Calculated properties

## triclinic Li₅V₂Mo₃O₁₀ [P1̄, No. 2]
r2SCAN+U+rVV10 results
density: 5.08 g/cm³
energy above competing phases: 7 meV/atom